r²SCAN predicts that Ca2Pd3Ga2 (space group C2/m) has a theoretical band gap of 0.0 eV. r2SCAN+U predicts that MnV3O8 (space group C2) has an average Bader volume of Mn of 12.9 Å³, an average Bader volume of V of 8.1 Å³ and an average Bader volume of O of 19.4 Å³. r²SCAN gives Y2MnO2Se2 (space group P-4m2) an antiferromagnetic transition temperature of 189 K, a mean-field transition temperature TMF of 503 K, a paramagnetic Curie temperature θp of -559 K, an energy width of the spin-wave spectrum of 53 meV and a fastest spin-wave speed of 21 km/s. r²SCAN predicts that U2TaS6 (space group P21/c) has an electron effective mass for density of states calculations of 5.5 m0, a CB effective density of states at 300 K of 3.2e+20 per cm³, an energy separation to the next conduction band of the same spin of 0.00 eV, a valence-band hole effective mass of 2.2 m0, a valence band DOS mass of 4.9 m0 and an effective valence band density of states (300 K) of 2.7e+20 per cm³.